Simulation summary

monoclinic (P21/c) Hf0.5Zr0.5O2 with Sr on 3.12% of the cation sites and compensating vacancies on 1.56% of the O sites, clamped to the polar phase's (111) plane at +1% biaxial strain, in its own lowest orientation, one quasi-random Zr16Hf15SrO63 cell | r2SCAN+rVV10 | mean Born effective charge of Sr: 2.68 e | mean Born effective charge of Hf: 5.18 e | mean Born effective charge of Zr: 5.25 e | mean Born effective charge of O: -2.61 e